DFT results

pristine β-Si₃N₄(0001), F atom (bonded to Si of the surface) of reacted hexafluorobutadiene (split into C2F3 (on N and Si), C2F2 (on N and Si) and F (on Si)), coverage 0.67 × 10¹⁴ cm⁻² by r²SCAN on r²SCAN+rVV10 geometries (remark: the surface is metastable, as it has a lower form; other products may be lower) -> net Bader charge of the fluorine atom in the ground state -0.83 e, Bader atomic charge q(F) in the core-hole final state, hole charge counted -0.02 e, number of electrons gained by the adsorbate on core-hole formation from Bader analysis, which overestimates the charge transfer 0.14
monoclinic HfO₂(1̄11) fluorinated to 18.3 F atoms/nm², F atom (bonded to W; F-W 1.82 Å) of intact adsorbed WF6, coverage 0.76 × 10¹⁴ cm⁻² by r²SCAN on r²SCAN+rVV10 geometries (remark: the surface is metastable, as it has a lower form; a bond of the surface opens; less sure, as electrons probably drifted into a level that the hole pulls down) -> Bader atomic charge q(F) in the core-hole final state, hole charge counted 0.08 e, number of electrons gained by the adsorbate on core-hole formation from Bader analysis, which overestimates the charge transfer 0.08